Calculated properties

formula; space group; method; r2SCAN+SOC band gap [eV]
InTlGeCl6; P312, no. 149; r²SCAN + spin-orbit coupling; 2.84
C8H6N2O5W; P-1, no. 2; r²SCAN + spin-orbit coupling; 2.88